Simulation summary

- Cu2CdSiTe2S2 [C2], (110) slab, terminated by a half layer of Cd, with Te beneath, from the bulk band edges: r²SCAN ionization potential 4.67 eV
- beta-KBiSe2, (10-14) slab, Se-terminated, with KBi beneath, from the bulk band edges: r²SCAN+rVV10 ionization potential 4.89 eV
- orthorhombic perovskite sodium nickel fluoride, (100) slab, terminated by 2 F, with Na beneath, from the bulk band edges: r²SCAN+U ionization potential 7.91 eV
- CuMoF6 [P-1], (011) slab, terminated by a half layer of Cu, with F beneath, from the bulk band edges: r²SCAN+U ionization potential 7.43 eV
- double perovskite Sr2NiUO6, (001) slab, Sr2O2-terminated, with 2 O beneath, from the bulk band edges: r²SCAN+U ionization potential 3.87 eV
- Al4TiO8 [C2/m], (71-1) slab, terminated by AlO2 (out of Al4TiO8), with Al3TiO6 (out of Al4TiO8) and Al4TiO8 beneath, from the bulk band edges: r²SCAN ionization potential 7.75 eV
- rubidium ozonide [P21/c], (010) slab, O-terminated, with O and Rb2O2 beneath, from the bulk band edges: r²SCAN ionization potential 5.30 eV
- Ba4Sb2SiSe11 [Cmc21], (010) surface, ending in Si over 2 Se and Se, from the bulk band edges: r²SCAN+rVV10 ionization potential 5.27 eV
- SbAsO4 [P21/m], (011) surface, ending in Sb over O and 2 O, from the bulk band edges: r²SCAN+rVV10 ionization potential 5.63 eV
- delafossite AgScO2, (01-12) slab, O-terminated, with AgSc beneath, from the bulk band edges: HSE06 ionization potential 6.14 eV
- Cs2ReO3Cl3 [Pnma], (001) slab, CsOCl2-terminated, with Cs beneath, from the bulk band edges: HSE06 ionization potential 6.74 eV
- rock-salt GaN [Fm-3m], (100) surface, ending in GaN over GaN, from the bulk band edges: HSE06 ionization potential 5.17 eV; vs experiment: GaN (P63mc): ionisation energy 7.5 eV (p-type; sum of electron affinity and band gap)
- CuTi2O2(PO4)2 [P21/c], (100) slab, terminated by a half layer of Cu, with O beneath, from the bulk band edges: HSE06 ionization potential 8.76 eV
- SrRh2O4 [Pmmn], (011) slab, terminated by a half layer of O, with Sr beneath, from the bulk band edges: HSE06 ionization potential 5.47 eV
- SbSe2 [C2/m], (31-2) surface, ending in Se over Se, Se and SbSe, from the bulk band edges: r²SCAN+rVV10 ionization potential 5.03 eV
- Y3AlO6 [R-3], (10-11) slab, terminated by a half layer of Y, with O beneath, from the bulk band edges: HSE06 ionization potential 5.85 eV
- niobium dioxide [I41/a], (100) slab, terminated by 2 O, with Nb beneath, from the bulk band edges: r²SCAN ionization potential 5.19 eV
- VS [P63/mmc], (11-20) surface, ending in S over V, from the bulk band edges: HSE06 ionization potential 5.68 eV
- ZnTi(SO4)3 [R3c], (11-20) slab, terminated by 3 O, with O, S and S2O3 beneath, from the bulk band edges: r²SCAN ionization potential 9.81 eV
- CoFeO(PO4) [Pnma], (100) slab, O-terminated, with Fe beneath, from the bulk band edges: HSE06 ionization potential 8.78 eV
- MgCdS2 [P-4m2], (100) surface, ending in MgS over CdS, from the bulk band edges: HSE06 ionization potential 6.74 eV
- Rb3H6TeO6Cl3 [R-3c], (11-20) slab, Cl-terminated, with 2 Rb beneath, from the bulk band edges: HSE06 ionization potential 7.06 eV
- Cu2InAlSe4 [I-4], (101) surface, ending in Cu over Se and Cu, from the bulk band edges: HSE06 ionization potential 5.73 eV
- rock-salt lead polonide, (110) slab, PbPo-terminated, with PbPo beneath, from the bulk band edges: HSE06 ionization potential 4.63 eV
- HgBeTe2 [I-42d], (101) surface, ending in half a plane of Te over Hg, from the bulk band edges: HSE06 ionization potential 5.81 eV
- langasite-type STGS, (10-10) slab, O-terminated, with Sr beneath, from the bulk band edges: r²SCAN ionization potential 7.25 eV
- Gd4Al4O11 [Pm], (010) surface, ending in half a plane of Gd2O over 2 O, from the bulk band edges: r²SCAN ionization potential 2.40 eV
- LiTa3O8 [C2/c], (010) slab, terminated by 2 O, with 2 O and Ta beneath, from the bulk band edges: r²SCAN ionization potential 8.13 eV
- Bi2O2(SO4) [C2/c], (20-1) slab, O-terminated, with 2 O beneath, from the bulk band edges: r²SCAN ionization potential 6.72 eV
- glaserite-type K3YV2O8, (0001) slab, terminated by a half layer of K, with O beneath, from the bulk band edges: HSE06 ionization potential 7.12 eV
- SrPt2S4 [P21/m], (001) slab, terminated by a half layer of Sr2S2, with S beneath, from the bulk band edges: HSE06 ionization potential 4.09 eV
- PbBiVO5 [C2/m], (110) slab, Bi-terminated, with O beneath, from the bulk band edges: HSE06 ionization potential 5.86 eV